Simulation summary

CsCl-type TiCo / LDA (remark: doubtful) / relative energy E_rel (reference: P-6m2 structure) -367.0 meV/atom
ScAlN2 in Pna21 / PBEsol / relative energy E_rel (reference: P-6m2 structure) -79.78 meV/atom
L10 NiFe in P4/mmm, #123, relaxed from Cmmm / MEAM (force field) / relative energy E_rel (reference: P-6m2 structure) -53.16 meV/atom
SnSb (tin antimonide) in P4/mmm, #123 / PET-OMAD-S (machine-learned potential) / relative energy E_rel (reference: P-6m2 structure) -130.4 meV/atom
TiTa intermetallic in R-3m, #166 / PET-MAD-S 1.6 (machine-learned potential) / relative energy E_rel (reference: P-6m2 structure) -10.16 meV/atom
GaTe in F-43m / r2SCAN (remark: doubtful: it includes the strain energy of another functional's geometry) / relative energy E_rel (reference: P-6m2 structure) 394.4 meV/atom
RhCo in Pm-3m / PBEsol (remark: doubtful: it includes the strain energy of another functional's geometry) / relative energy E_rel (reference: P-6m2 structure) 154.1 meV/atom
3C-SiC in F-43m, #216 / PET-MAD-S 1.6 (machine-learned potential) (remark: doubtful: it includes the strain energy of another functional's geometry) / relative energy E_rel (reference: P-6m2 structure) -521.6 meV/atom
TiAl intermetallic in R-3m, #166 / SevenNet-l3i5 (machine-learned potential) / relative energy E_rel (reference: P-6m2 structure) 1.05 meV/atom
InS in C2/m / PBE+D3(BJ) / relative energy E_rel (reference: P-6m2 structure) -14.30 meV/atom
ordered In0.5Al0.5N in P-4m2, #115 / PBEsol (remark: doubtful: it includes the strain energy of another functional's geometry) / relative energy E_rel (reference: P-6m2 structure) -292.4 meV/atom
GaS in F-43m / PET-OMAD-S (machine-learned potential) (remark: doubtful: it includes the strain energy of another functional's geometry) / relative energy E_rel (reference: P-6m2 structure) 486.1 meV/atom
BN in Fmm2, #42 / GFN1-xTB (tight binding) / relative energy E_rel (reference: P-6m2 structure) 0.12 meV/atom